First-principles data

Bi4InSe7 [P-3m1, No. 164], neutral Se-site vacancy (V_Se) (site 2 of 4), 36 atoms/cell by HSE06+D3(BJ) -> average DOS within approximately ±0.4 eV of the Fermi level 0.153 states/eV per atom
La8As3PSe4 [R-3m] by r²SCAN -> average DOS within approximately ±0.4 eV of the Fermi level 0.424 states/eV per atom
YMn2Al2C [P4/mmm] by r²SCAN -> average DOS within approximately ±0.4 eV of the Fermi level 0.422 states/eV per atom, spin polarization near the Fermi level -13.61 %, maximum atom-resolved spin moment 1.507 μB
Ru2SrGeAs [I4mm, No. 107], Au-on-Ru substitution (Au_Ru), 1/10 substitution by HISS -> average DOS within approximately ±0.4 eV of the Fermi level 0.236 states/eV per atom
Sn2Nb2S7Se [P3m1, No. 156], neutral S-on-Sn antisite (S_Sn) (site 2 of 2), 36 atoms/cell by HSE06+D3(BJ) -> average DOS within approximately ±0.4 eV of the Fermi level 0.281 states/eV per atom
TaSn3S2Se6 [P3m1], neutral Se-on-Sn antisite (site 3 of 3), 48-atom cell by r²SCAN -> average DOS within approximately ±0.4 eV of the Fermi level 0.201 states/eV per atom
A15 PtNb3 [Pm-3n, No. 223] by mBEEF -> average DOS within approximately ±0.4 eV of the Fermi level 1.077 states/eV per atom
Cu4TiMg [F-43m, No. 216], neutral Ti-site vacancy (V_Ti), 24 atoms/cell by HSE -> average DOS within approximately ±0.4 eV of the Fermi level 0.474 states/eV per atom
Zn2TiMg [P4/mmm, No. 123] by r²SCAN+D3(BJ)-ATM -> average DOS within approximately ±0.4 eV of the Fermi level 0.519 states/eV per atom
Ag2Au2Sr [I4/mmm, No. 139], Li-on-Ag substitution (Li_Ag), 1/10 substitution by r²SCAN+SOC -> average DOS within approximately ±0.4 eV of the Fermi level 0.323 states/eV per atom
RhTa2C [R-3m, No. 166], Nb-on-Ta substitution (Nb_Ta), 1/14 substitution by r²SCAN -> average DOS within approximately ±0.4 eV of the Fermi level 0.510 states/eV per atom
Rh3MgB [C2, No. 5], Cd-on-Mg substitution (Cd_Mg), 1/6 substitution by SCAN+rVV10 -> average DOS within approximately ±0.4 eV of the Fermi level 0.626 states/eV per atom
HfSc4N4 [R-3m, No. 166], neutral N-site vacancy (V_N) (next to 3 Hf and 3 Sc), 36 atoms/cell by HSE -> average DOS within approximately ±0.4 eV of the Fermi level 0.287 states/eV per atom
Ru6ZrHf5 [Cmmm, No. 65], neutral Zr-on-Hf antisite (Zr_Hf) (site 3 of 3), 36 atoms/cell by HSE -> average DOS within approximately ±0.4 eV of the Fermi level 0.155 states/eV per atom
Nb3Ir [Pm-3n], Bi substituting for Ir, 1 in 8 by GGA-PBEsol -> average DOS within approximately ±0.4 eV of the Fermi level 0.824 states/eV per atom
Pt2Nb2S7Br [Cm, No. 8], two dopants in close proximity by rVV10 (remark: doubtful: the average over energy may be far from the value at the Fermi level itself, and can even change the other way) -> average DOS within approximately ±0.4 eV of the Fermi level 0.429 states/eV per atom